DFT results

O vacancy adjacent to 2 Y atoms substituted for 2 Hf atoms near the monoclinic HfO2(001)–amorphous SiO2 interface, interface 1, 0.2 Å deep in the monoclinic HfO2
functional: HISS
remark: one site in one model; the defect moves or rebonds away from this site; the same calculation in HSE06 missed its lab check
defect level (0/-2) measured from the valence band edge of monoclinic HfO2: 5.96 eV